Computed values

* α-cristobalite SiO2(101) with 4.9 single silanols per nm², band of the torsion of OH bonded to Si (one mode per cell) at the reacting site before the step Hf-O-H* + HfCl4 → Hf-O-HfCl3* + HCl (earlier: HfCl4 binds at O-H and loses Cl as HCl, then H2O replaces the grafted group's Cl with OH, releasing HCl (three times)), 1.6 nm² cell: r2SCAN+rVV10 relative contribution of the named vibration to the band 76 %